[scalar-relativistic r2SCAN] an isolated pair of neutral Co and Y atoms, lowest electronic state found, the interaction energy over the bare nuclei's repulsion (remark: not checked against measurements; r2SCAN's free Co atom has a configuration that isn't the lowest in CCSD(T)): screening function at an interatomic distance of 1.5 Å = 0.000315, screening function at an interatomic distance of 1.6 Å = 1.5e-05, screening function at an interatomic distance of 1.8 Å = -0.000267, screening function at an interatomic distance of 2 Å = -0.000328
[PBEsol ΔSCF on r2SCAN+rVV10 geometries] TiN(100) (clean surface), C atom (in C9H24HfN3; bonded to 2 H, N and C; one of 3 alike) of the adsorbed product of the step Hf(NEtMe)4 → Hf(NEtMe)3* + NEtMe*, coverage 0.86 per nm² (remark: its lab check passed, but had no case like this; the product may have lower forms; the hole is probably overscreened in this small cell): C 1s core-level binding energy relative to EF (calibrated against one experimental peak) = 286.56 eV
[LAK on r2SCAN geometries] amorphous phase of In-Ga-Zn-O with 1:2:1 cation stoichiometry, Zn atom (neighbours O at 1.96, 1.96, 1.99 and 2.07 Å; nearest metal Ga at 3.00 Å; 4.67 Å from the defect) at an O vacancy (charge +1; the missing O was bonded to 1 In and 2 Ga; nearest metals Ga at 1.8 Å, Ga at 2.3 Å, In at 3.3 Å, In at 3.3 Å and Ga at 3.5 Å) (remark: a learned potential made the glass; this form is never the stable one in HSE06): integrated s spin density within the atom's PAW sphere = 0.005 electrons, p-projected spin density integrated over the atomic PAW sphere = 0.003 electrons, d spin density integrated over the atom's PAW sphere = 0.001 electrons
[RPBE] Ta (space group Im-3m), in tension along [111], other stresses relaxed (remark: not checked against measurements; in r2SCAN an instability sets in before the peak): nominal tensile strain at the stress maximum = 35 %
[r2SCAN with HSE06 band edges] zincblende Ge₀.₅Si₀.₅ (space group #216), Be_Si center, in the growth that favours it most, with chemical potentials relative to the elements of 0 eV for Be and 0 eV for Si (remark: not checked against measurements): formation energy at the VBM for charge state -2 = 2.11 eV, formation energy (EF = Eg/2) = 1.01 eV
[r2SCAN+rVV10 on rescaled rev-vdW-DF2 geometries] Ta_Si in TaSi₂(101̄2) (Si-terminated, top-plane site) (remark: the same calculation in rev-vdW-DF2 missed its lab check on pure metals): formation energy of substitutional Ta on the Si site (referenced to the elemental solids) = 2.28 eV, segregation energy relative to the equivalent site 4.2 Å below the surface (negative if this site is favored) = 0.42 eV
[harmonic transition-state theory on r2SCAN+rVV10//rev-vdW-DF2] the reaction Al(N(CH3)2)2Br* → Al(N(CH3)2)2* + Br* on Al-terminated Al3Ti(110) (remark: the same calculation in rev-vdW-DF2 missed its lab check on barriers): log10 of the forward rate constant in s⁻¹ at 200 °C = 8.8, log10 of the forward rate constant in s⁻¹ at 300 °C = 9.5, log10 of the forward rate constant in s⁻¹ at 400 °C = 10.0, log10 of the reverse rate constant in s⁻¹ at 300 °C, per site at unit coverages = 11.0, log10 of the reaction probability per gas-surface collision at 300 °C = 0.0
[r2SCAN+rVV10] polar orthorhombic (Pca21) ZrO₂ with Y on 6.25% of the cation sites and Ta on 6.25% of the cation sites, (001) film at 0% biaxial strain, one quasi-random Zr28Y2Ta2O64 cell, uniform polarization reversal through the tetragonal structure (remark: not checked against measurements): energy of the switched state relative to the initial state, with the dopant sites unchanged = -3.7 meV per formula unit, Ps along c (ΔP/2) = 52.8 μC/cm²
[RPBE//rev-vdW-DF2] MoO(HCl)(NH) adsorbed on Mo/N-terminated β-Mo2N(001) (remark: the same calculation in rev-vdW-DF2 missed its lab check; some starts fell apart, so it may be short-lived): formation energy relative to Mo(s), HCl(g), NH₃(g), H₂O(g) and H₂(g) = -0.64 eV
[r2SCAN] amorphous phase of In-Ga-Zn-O with 1:1:4 cation stoichiometry, O atom (bonded to 1 In, 1 Ga and 1 Zn; 2.95 Å from the defect) at an O vacancy holding one H (charge -1; as H on metal; the missing O was bonded to 1 In and 2 Zn; nearest metals Zn at 1.9 Å, Zn at 1.9 Å, In at 2.5 Å, Zn at 3.0 Å and Ga at 3.1 Å) (remark: not checked against measurements; a learned potential made the glass; metals trap two of the electrons, and in HSE06 such forms are almost never as stable as charge +1; includes a lasting rearrangement of the glass; without the cell's charged background, about 0.2 eV higher per unit of positive charge; with the core hole its sign may differ): O 1s binding energy shift in the initial-state approximation, relative to the O mean in the pristine film = -0.35 eV, initial-state O 1s core-level binding energy shift relative to the same atom in the defect-free structure = 0.10 eV
[r2SCAN + Landauer transport] interstitial-site O at the 70° asymmetric boundary joining (10 6̄ 4̄ 1) and (8 6̄ 2̄ 9̄) grain surfaces in Ru (hcp), site ranked 85 of 137 from the most stable by a learned potential, 0.99 solute atoms per nm² (remark: this method missed its lab check on pure metals' clean boundaries): solute-induced increase in specific grain boundary resistance = 0.040 fΩ m², area-normalized resistance = 0.800 fΩ m², electron reflection coefficient R (mean), (10 6̄ 4̄ 1) side incidence = 53.0 %, electron reflection coefficient R (mean), (8 6̄ 2̄ 9̄) side incidence = 58.6 %, specific Landauer conductance (per unit area) = 0.6976 ×10¹⁵ S/m²
[harmonic transition-state theory on RPBE//rev-vdW-DF2] AlH₂Cl(ads) → AlHCl(ads) + H(ads) on CoAl(110) with mixed Al/Co termination: log10 of the forward rate constant in s⁻¹ at 200 °C = 13.0, log10 of the forward rate constant in s⁻¹ at 300 °C = 13.1, log10 of the forward rate constant in s⁻¹ at 400 °C = 13.1, log10 of the reverse rate constant in s⁻¹ at 300 °C, per site at unit coverages = 11.6, log10 of the reaction probability per gas-surface collision at 300 °C = 0.0